Calculated properties

Task: estimate the r2SCAN+rVV10 result for orthorhombic Sb$_{2}$Se (Cmm2).
Answer: reflectance (450 nm) 68 %, reflectance (550 nm) 64 %, reflectance (633 nm) 60 % and reflectance (650 nm) 60 %

Task: estimate the r²SCAN result for Mg2InGa3 (C2/c).
Answer: reflectance (450 nm) 87 %, reflectance (550 nm) 87 %, reflectance (633 nm) 87 % and reflectance (650 nm) 87 %

Q: What does r²SCAN give for tetragonal SrMgGa$_{3}$ (I-4m2)?
A: The reflectance (450 nm) is 58 %, the reflectance (550 nm) is 58 %, the reflectance (633 nm) is 57 % and the reflectance (650 nm) is 56 %.

Task: estimate the r²SCAN result for monoclinic Pd$_{2}$Au$_{6}$Al (C2/m).
Answer: reflectance (450 nm) 49 %, reflectance (550 nm) 56 %, reflectance (633 nm) 65 % and reflectance (650 nm) 67 %

Q: What does r²SCAN give for cubic BaSi$_{6}$ (Im-3m)?
A: The reflectance (450 nm) is 44 %, the reflectance (550 nm) is 34 %, the reflectance (633 nm) is 26 % and the reflectance (650 nm) is 24 %.

Q: What does r²SCAN give for Ra2ScReO6 (Fm-3m)?
A: The reflectance (450 nm) is 18 %, the reflectance (550 nm) is 12 %, the reflectance (633 nm) is 8 % and the reflectance (650 nm) is 7 %.

Q: What does r2SCAN+rVV10 give for trigonal LaGeI (P-3m1)?
A: The reflectance (450 nm) is 30 %, the reflectance (550 nm) is 37 %, the reflectance (633 nm) is 46 % and the reflectance (650 nm) is 47 %.

Task: estimate the r2SCAN+rVV10 result for monoclinic La$_{3}$SbPN (P2$_{1}$/m).
Answer: reflectance (450 nm) 34 %, reflectance (550 nm) 34 %, reflectance (633 nm) 34 % and reflectance (650 nm) 34 %

Task: estimate the r2SCAN+rVV10 result for orthorhombic CsTl$_{4}$Sb$_{2}$ (Cmmm).
Answer: reflectance (450 nm) 48 %, reflectance (550 nm) 53 %, reflectance (633 nm) 56 % and reflectance (650 nm) 56 %

Task: estimate the r²SCAN result for orthorhombic LiBeB$_{14}$ (Imma).
Answer: reflectance (450 nm) 21 %, reflectance (550 nm) 15 %, reflectance (633 nm) 15 % and reflectance (650 nm) 16 %

Q: What does r²SCAN give for rhombohedral ScB$_{9}$N (R-3m)?
A: The reflectance (450 nm) is 27 %, the reflectance (550 nm) is 24 %, the reflectance (633 nm) is 18 % and the reflectance (650 nm) is 19 %.

Task: estimate the r²SCAN result for orthorhombic RhPt$_{3}$Al$_{2}$ (Pmc2$_{1}$).
Answer: reflectance (450 nm) 55 %, reflectance (550 nm) 59 %, reflectance (633 nm) 60 % and reflectance (650 nm) 60 %

Task: estimate the r2SCAN+rVV10 result for CuNb4C2S4 (P3m1).
Answer: reflectance (450 nm) 42 %, reflectance (550 nm) 37 %, reflectance (633 nm) 39 % and reflectance (650 nm) 37 %

Q: What does r²SCAN give for tetragonal MgHfAgIn (P4mm)?
A: The reflectance (450 nm) is 57 %, the reflectance (550 nm) is 56 %, the reflectance (633 nm) is 58 % and the reflectance (650 nm) is 57 %.

Q: What does r²SCAN give for tetragonal Ca$_{2}$MgCu$_{4}$ (I4/mcm)?
A: The reflectance (450 nm) is 54 %, the reflectance (550 nm) is 62 %, the reflectance (633 nm) is 64 % and the reflectance (650 nm) is 65 %.

Q: What does r²SCAN give for Zr3Ru (Immm)?
A: The reflectance (450 nm) is 54 %, the reflectance (550 nm) is 57 %, the reflectance (633 nm) is 59 % and the reflectance (650 nm) is 59 %.

Q: What does r2SCAN+rVV10 give for orthorhombic LaSnBi (Cmcm)?
A: The reflectance (450 nm) is 48 %, the reflectance (550 nm) is 47 %, the reflectance (633 nm) is 51 % and the reflectance (650 nm) is 52 %.

Q: What does r²SCAN give for monoclinic MgAg$_{4}$Ga$_{4}$ (C2/m)?
A: The reflectance (450 nm) is 70 %, the reflectance (550 nm) is 75 %, the reflectance (633 nm) is 78 % and the reflectance (650 nm) is 79 %.

Task: estimate the r²SCAN result for Y3Ag2Al7 (R-3m).
Answer: reflectance (450 nm) 59 %, reflectance (550 nm) 58 %, reflectance (633 nm) 59 % and reflectance (650 nm) 59 %

Q: What does r²SCAN give for CeScSi (I4/mmm)?
A: The reflectance (450 nm) is 46 %, the reflectance (550 nm) is 46 %, the reflectance (633 nm) is 50 % and the reflectance (650 nm) is 50 %.

Q: What does r²SCAN give for tetragonal Zr$_{2}$Pt$_{9}$Au (P4/mmm)?
A: The reflectance (450 nm) is 57 %, the reflectance (550 nm) is 65 %, the reflectance (633 nm) is 62 % and the reflectance (650 nm) is 62 %.

Q: What does r²SCAN give for tetragonal ScW$_{2}$Mo$_{3}$ (P4/mmm)?
A: The reflectance (450 nm) is 57 %, the reflectance (550 nm) is 61 %, the reflectance (633 nm) is 63 % and the reflectance (650 nm) is 63 %.

Task: estimate the r²SCAN result for orthorhombic Pd$_{3}$Ag$_{4}$ (Immm).
Answer: reflectance (450 nm) 51 %, reflectance (550 nm) 55 %, reflectance (633 nm) 59 % and reflectance (650 nm) 60 %

Q: What does r²SCAN give for tetragonal Pd$_{2}$RhSb (P4/mmm)?
A: The reflectance (450 nm) is 64 %, the reflectance (550 nm) is 61 %, the reflectance (633 nm) is 61 % and the reflectance (650 nm) is 61 %.

Q: What does r²SCAN give for orthorhombic Y$_{2}$CuSi$_{3}$ (Fmmm)?
A: The reflectance (450 nm) is 43 %, the reflectance (550 nm) is 55 %, the reflectance (633 nm) is 56 % and the reflectance (650 nm) is 55 %.

Task: estimate the r²SCAN result for YRh3C (Pm-3m).
Answer: reflectance (450 nm) 52 %, reflectance (550 nm) 57 %, reflectance (633 nm) 51 % and reflectance (650 nm) 50 %

Task: estimate the r²SCAN result for orthorhombic Nb$_{14}$WRh (Cmmm).
Answer: reflectance (450 nm) 57 %, reflectance (550 nm) 61 %, reflectance (633 nm) 63 % and reflectance (650 nm) 64 %

Q: What does r²SCAN give for RbNaHg4 (P6/mmm)?
A: The reflectance (450 nm) is 40 %, the reflectance (550 nm) is 40 %, the reflectance (633 nm) is 54 % and the reflectance (650 nm) is 55 %.

Q: What does r²SCAN give for TiTaNi (Fmmm)?
A: The reflectance (450 nm) is 55 %, the reflectance (550 nm) is 61 %, the reflectance (633 nm) is 64 % and the reflectance (650 nm) is 64 %.

Task: estimate the r2SCAN+U result for NaMn7O12 (Im-3).
Answer: reflectance (450 nm) 20 %, reflectance (550 nm) 17 %, reflectance (633 nm) 20 % and reflectance (650 nm) 20 %

Task: estimate the r2SCAN+rVV10 result for rhombohedral PdSe$_{2}$ (palladium diselenide) (R-3m).
Answer: reflectance (450 nm) 57 %, reflectance (550 nm) 55 %, reflectance (633 nm) 53 % and reflectance (650 nm) 53 %

Task: estimate the r²SCAN result for tetragonal Rh$_{2}$AuBi$_{2}$ (P4/mbm).
Answer: reflectance (450 nm) 53 %, reflectance (550 nm) 50 %, reflectance (633 nm) 53 % and reflectance (650 nm) 54 %